Simulation summary

Calculations on MgGa2SnO6 (R3) with WC yield an energy of formation of -2.03 eV per atom.

With DFT (r2SCAN), we obtain for Hg2Zn2SSeTe2 (Fmm2) an energy of formation of -0.43 eV per atom.